Compound & Case & Method & Remark & Result \\
\hline
bare Mo(110) & triisobutylaluminium adsorbed on a full inhibitor layer of butanethiol (bound by BuSH → C4H9S* + ½ H2; 5.9 per nm²), 1.54 nm² cell & transition-state theory on optB88-vdW//r²SCAN+rVV10 & not checked against measurements; with estimated vibrations & log10 k$_{des}$ (k$_{des}$ in s⁻¹) for desorption of the intact molecule at 150 °C 9.4; log10 k$_{des}$ (k$_{des}$ in s⁻¹) for desorption of the intact molecule at 250 °C 11.4; log10 k$_{des}$ (k$_{des}$ in s⁻¹) for desorption of the intact molecule at 350 °C 12.6 \\
amorphous HfO2 with 6.7 OH per nm² & HfCl4 adsorbed on a full inhibitor layer of p-toluidine (bound by toluidine + OH* → C7H8N* + H2O; 4.2 per nm²), 1.19 nm² cell & optB88-vdW//r²SCAN+rVV10 & not checked against measurements; one patch of a glass that a learned potential made & molecular adsorption energy (negative if bound) -0.53 eV \\
bare Cu(111) & reaction Ru(EtCp)(NC4H4) → Ru(EtCp)* + NC4H4* (Ru(EtCp)(NC4H4) = (ethylcyclopentadienyl)(pyrrolyl)ruthenium) at a full inhibitor layer of aniline (bound by aniline → C6H6N* + ½ H2; 5.4 per nm²), less one molecule per cell,, 1.48 nm² cell, gas at 10 Pa & transition-state theory on r²SCAN+rVV10 & not checked against measurements; a higher saddle may lie on the way; a surface atom is drawn up, over an unknown barrier; from a constrained structure, not a true saddle; the product can fall back, so it assumes a further step that takes 1 s; with estimated vibrations & log10(net TOF / s⁻¹) at 150 °C, without competing reactions -28.1; log10(net TOF / s⁻¹) at 250 °C, without competing reactions -24.2; log10(net TOF / s⁻¹) at 350 °C, without competing reactions -22.3 \\
methylated amorphous SiO2 (a model of SiOCH), with 2.8 Si-CH3 and 1.4 OH per nm² & reaction O-H* + Ir(MeCp)(chd) → O-Ir(MeCp)(chd·H)* (Ir(MeCp)(chd) = (1,3-cyclohexadiene)(methylcyclopentadienyl)iridium) at a full inhibitor layer of (dimethylamino)trimethylsilane (bound by SiMe3(NMe2) + H* → SiC3H9* + C2H7N; 0.7 per nm²), 1.45 nm² cell & rev-vdW-DF2//r²SCAN+rVV10 & not checked against measurements; one patch of a glass that a learned potential made; the slab may have a lower form & TS energy relative to separated reactants 1.34 eV; activation barrier from the adsorbed state 1.96 eV; shift of the transition-state energy by the inhibitor, inhibited less uninhibited surface, each at its best site 0.71 eV; adsorbed-product state energy with respect to the isolated reactants 0.11 eV \\